DFT results

titanium rhodium zinc germanide (TiRh4Zn2Ge) in P4/mmm, #123 was studied in DFT (r2SCAN), where its reflectance (450 nm) equals 54 %, its reflectance (550 nm) equals 52 %, its reflectance (633 nm) equals 50 % and its reflectance (650 nm) equals 49 %.

GeAs3 in R-3m was studied in r2SCAN+rVV10, where its reflectance (450 nm) equals 50 %, its reflectance (550 nm) equals 47 %, its reflectance (633 nm) equals 44 % and its reflectance (650 nm) equals 43 %.